First-principles data

At the r2SCAN+rVV10 level, the band of the Si-O stretch of O bonded to Hf and Si (mixed with the Hf-O stretch of O bonded to Hf and Si; one mode per cell) at the reacting site before the step Hf-O-H* + SiH(NMe2)3 → Hf-O-SiH(NMe2)2* + HNMe2 (earlier: HfCl4 binds at O-H and loses Cl as HCl, then H2O replaces the grafted group's Cl with OH, releasing HCl (three times)) on Q³ α-cristobalite SiO2(101) surface (4.9 SiOH nm⁻²) (A_cell = 1.6 nm²) (remark: such values missed their lab check in r2SCAN+rVV10) shows a harmonic wavenumber of 1051 cm-1 and a harmonic wavenumber with D in place of H of 1046 cm-1.
At the rev-vdW-DF2 level, the band of the antisymmetric C-H stretch of CH3 bonded to three Mo (the lower in wavenumber of 2 such; one mode per cell) at the reacting site before the step Me* + H* → CH4 (earlier: CH4 dissociates at a bond to H) on bare Mo(110) surface (A_cell = 1.1 nm²) (remark: such values missed their lab check in r2SCAN+rVV10) shows a harmonic wavenumber of 2703 cm-1.
According to RPBE at r2SCAN's lattice, the complex formed by an interstitial H atom and Hf replacing La in A-La2O3 (charge +2, C1 symmetry, local vibrational mode: the 3rd highest of 3 found about its light atoms, a bend or wag of H across its bond to O) has a harmonic wavenumber of 899 cm-1.
At the rev-vdW-DF2 level, the band of the bend of OH bonded to two Al (mixed with the bend of CH bonded to two C; the 4th highest in wavenumber of 4 such; one mode per cell) at the reacting site after the step O-H* + Hf(MeCp)2Me(OMe) → O-Hf(MeCp)2(OMe)* + CH4 on hydroxylated α-Al2O3(0001) slab bearing 15.3 bridging OH per square nanometer of surface (A_cell = 1.4 nm²) (remark: such values missed their lab check in r2SCAN+rVV10; the product may have lower forms; less sure, as it couples to atoms that were held) shows a harmonic wavenumber of 605 cm-1.
At the HSE06 at r2SCAN's lattice level, the complex formed by an interstitial F atom and P replacing Si in 4H-SiC (P6_3mc) (4H polytype, charge 0, Cs symmetry, local vibrational mode: the highest of 2 found about its light atoms, mostly of atoms other than the defect's P and F, in a phonon gap) (remark: its lab check passed, but had no case like this; further local modes may be missing) shows a harmonic wavenumber of 713 cm-1.
At the r2SCAN+rVV10 level, the band of the bend of OH bonded to two Hf (the higher in wavenumber of 2 such; one mode per cell) at the reacting site after the step O-H* + SiMe3(NMe2) → O-SiMe3* + HNMe2 on a-HfO2 surface at a coverage of 6.7 OH/nm² (A_cell = 1.2 nm²) (remark: such values missed their lab check in r2SCAN+rVV10; one small patch, and a learned potential made the glass; the product may have lower forms) shows a harmonic wavenumber of 950 cm-1 and a harmonic wavenumber with D in place of H of 705 cm-1.
At the rev-vdW-DF2 level, the band of the C-H stretch of CH2 bonded to C and N (the 2nd highest in wavenumber of 4 such; 3 modes per cell) at the reacting site after the step Si-H* + Hf(NEt2)4 → Si-Hf(NEt2)3* + HNEt2 on Si(100)-(2×1)-H phase with all dimers doubly occupied as H–Si–Si–H (A_cell = 1.2 nm²) (remark: the product may have lower forms) shows a harmonic wavenumber (intensity-weighted mean) of 2862 cm-1.
According to r2SCAN+rVV10, the band of the umbrella of CH3 bonded to Ir (one mode per cell) at the reacting site after the step Pt(MeCp)Me3 → Pt(MeCp)Me2* + Me* on bare Ir(111) surface (A_cell = 1.0 nm²) (remark: such values missed their lab check in r2SCAN+rVV10; other bonds also changed, which the equation doesn't show; the product may have lower forms) has a harmonic wavenumber of 1192 cm-1 and a harmonic wavenumber with D in place of H of 909 cm-1.
According to rev-vdW-DF2, the band of the torsion of OH bonded to Ga (one mode per cell) at the reacting site after the step O-HfCl3* + H2O → O-HfCl2(OH)* + HCl (earlier: HfCl4 binds at O-H and loses Cl as HCl) on amorphous InGaZnO4 with 6.9 OH per nm² (1.2 nm² cell) (remark: such values missed their lab check in r2SCAN+rVV10; one small patch, and a learned potential made the glass; other bonds also changed, which the equation doesn't show; the product may have lower forms) has a harmonic wavenumber of 448 cm-1.
According to RPBE at r2SCAN's lattice, the complex formed by Ga replacing In and C replacing O in bixbyite In2O3 (charge +4, C1 symmetry, local vibrational mode: the 2nd highest of 3 found about its light atoms) (remark: its lab check passed, but had no case like this; the defect has a further local mode, which wasn't calculated) has a harmonic wavenumber of 1355 cm-1.
According to DFT (PBEsol), the band of the symmetric C-H stretch of CH3 bonded to N (8 modes per cell) at the reacting site after the step Hf(NMe2)4 → Hf(NMe2)3* + NMe2* on bare GaN(10-10) (1.0 nm² cell) (remark: the product may have lower forms) has a harmonic wavenumber (intensity-weighted mean) of 2872 cm-1.
At the PBEsol at r2SCAN's lattice level, the complex formed by Sn replacing Ga and N replacing As in GaAs (charge 0, C3v symmetry, local vibrational mode: the highest of 2, 2-fold degenerate) shows a harmonic wavenumber (64-site cell, one k-point) of 443 cm-1.
At the rev-vdW-DF2 level, the band of the O-H stretch of hydrogen-bonded OH bonded to two Zr (the higher in wavenumber of 2 such; one mode per cell) at the reacting site after the step O-H* + MoO2Cl2 → O-MoO2Cl* + HCl on hydroxylated m-ZrO2(001) surface at a bridging OH coverage of 7.5 nm⁻² (A_cell = 1.1 nm²) (remark: such values missed their lab check in r2SCAN+rVV10; the product may have lower forms) shows a harmonic wavenumber of 3264 cm-1.
At the r2SCAN+rVV10 level, the band of the umbrella of CH3 bonded to O (2 modes per cell) at the reacting site after the step N-H* + SiPh(OMe)3 → N-SiPh(OMe)2* + MeOH on β-Si3N4(0001) with NH2 and NH coverages of 6.0 and 6.0 nm⁻² (A_cell = 1.5 nm²) (remark: such values missed their lab check in r2SCAN+rVV10; the product may have lower forms) shows a harmonic wavenumber (intensity-weighted mean) of 1465 cm-1 and a harmonic wavenumber with D in place of H of 1114 cm-1.
According to RPBE at r2SCAN's lattice, the complex formed by Si replacing Hf and C replacing O in ordered Hf0.5Zr0.5O2 (Pc) (polar orthorhombic phase, Hf and Zr in alternate (001) planes, charge -2, at a 4-fold site of O, C1 symmetry, local vibrational mode: the 2nd highest of 3) (remark: its lab check passed, but had no case like this; the structure may be metastable in r2SCAN) has a harmonic wavenumber of 821 cm-1.
According to r2SCAN+rVV10, the band of the S-H stretch of weakly hydrogen-bonded SH2 bonded to Zn (the 4th highest in wavenumber of 4 such; one mode per cell) on zinc-blende ZnS(110) with 1 ML of H2S (one per surface Zn), one-third dissociated into SH and H (A_cell = 1.2 nm²) has a harmonic wavenumber of 2298 cm-1 and a harmonic wavenumber with D in place of H of 1653 cm-1.